Computed values

When a Mo atom (bonded to 6 C) of intact adsorbed Mo(CO)6 on bare TiSi2 (001) substrate (C54 phase) (coverage 0.64 per nm²) is calculated with PBEsol ΔSCF on r2SCAN+rVV10 geometries (remark: its lab check passed, but had no case like this; the thin slab distorts; the surface is metastable, as it has a lower form; its calibration, in a metal, may not carry over; at best metastable, as a reacted form is lower; less sure for a transition metal in a compound), the Mo 3d5/2 core-level binding energy relative to EF (calibrated against one experimental peak) is 227.94 eV.
When a Mo atom (in Cl2MoO2; bonded to 2 O and 2 Cl, and to Br of the surface) of reacted MoO2Cl2 (turned into BrCl2MoO2 (with Br from the slab, on Si)) on Si(100)-(2×1), with one Br on each dimer atom (coverage 0.85 per nm²) is calculated with r2SCAN ΔSCF on r2SCAN+rVV10 geometries (remark: its lab check passed, but had no case like this; its calibration, in a metal, may not carry over; other products may be lower; less sure, as electrons probably drifted into a level that the hole pulls down; functionals disagree widely; less sure for a transition metal in a compound), the Mo 3d5/2 core-level binding energy (CLBE, from the surface's pre-adsorption vacuum level, aligned to one measured peak) is 236.63 eV.
When a Mo atom (bonded to 2 O and 2 Cl, and to Ge of the surface) of intact adsorbed MoO2Cl2 on bare Si0.5Ge0.5(100), with buckled dimers (p(2×2)) (coverage 0.82 per nm²) is calculated with HSE06 ΔSCF on r2SCAN+rVV10 geometries (remark: its lab check passed, but had no case like this; one random arrangement of the alloy; its calibration, in a metal, may not carry over; at best metastable, as a reacted form is lower; less sure, as electrons probably drifted into a level that the hole pulls down; less sure for a transition metal in a compound), the Mo 3d5/2 core-level binding energy (CLBE, from the surface's pre-adsorption vacuum level, aligned to one measured peak) is 235.99 eV.
When a surface Mo atom (bonded to H and 10 Mo, and to 2 C of the adsorbate; 0.1 Å above the adsorbate-free surface's top heavy atom) beside intact adsorbed (2,4-dimethylpentadienyl)(ethylcyclopentadienyl)ruthenium on Mo(110) (clean surface) (coverage 0.89 per nm²) is calculated with r2SCAN ΔSCF on r2SCAN+rVV10 geometries (remark: its lab check passed, but had no case like this; partly dissociated, with a bond stretched by over 18%), the Mo 3d5/2 core-level binding energy relative to EF (calibrated against one experimental peak) is 227.91 eV, the molybdenum 3d5/2 core-electron binding energy shift (ΔCEBE) from the same level in the substrate is 0.02 eV, the Mo 3d5/2 initial-state shift vs. the substrate line is 0.19 eV and the ΔBE_final(Mo 3d5/2) vs. substrate peak is -0.17 eV.
We ran HSE06 ΔSCF on r2SCAN+rVV10 geometries on a Mo atom (bonded to 6 F, and to O of the surface) of intact adsorbed MoF6 on hydroxylated anatase TiO2(001), with 4.7 terminal OH per nm² (coverage 0.78 per nm²) (remark: its lab check passed, but had no case like this; the real surface's full reconstruction is left out; its calibration, in a metal, may not carry over; at best metastable, as a reacted form is lower; less sure, as electrons probably drifted into a level that the hole pulls down; functionals disagree widely; less sure for a transition metal in a compound) and found that its Mo 3d5/2 core-level binding energy (CLBE, from the surface's pre-adsorption vacuum level, aligned to one measured peak) is 241.60 eV.